Calculated properties

* bare TiN(100) vs. amorphous SiO₂ (4.1 OH nm⁻²), initial uptake of tricarbonyl(trimethylenemethane)ruthenium after the inhibitor 3-hexyne (100 Pa; a full layer wherever it stays), partial pressure of the precursor: 10 Pa: transition-state theory on rev-vdW-DF2//r2SCAN+rVV10 (no better than guessing on published processes) (remark: this method missed its lab check on sticking probabilities; first steps on ideal surfaces, not a film's selectivity; one patch of a glass that a learned potential made; the limits are for a further step that takes 1 s or no time; the reference surface relaxed to a lower form; the slab has a lower form; this approach missed its lab check on selectivity; uptake on TiN(100) is rough) lower limit of log10 of the uptake rate on TiN(100) over that on SiO2 (150 °C) 2.6, lower limit of log10 of the uptake rate on TiN(100) over that on SiO2 (250 °C) -0.4, lower limit of log10 of the uptake rate on TiN(100) over that on SiO2 (350 °C) -15.7, upper limit of log10 of the uptake rate on TiN(100) over that on SiO2 (150 °C) 7.3, upper limit of log10 of the uptake rate on TiN(100) over that on SiO2 (250 °C) 7.9, upper limit of log10 of the uptake rate on TiN(100) over that on SiO2 (350 °C) -6.5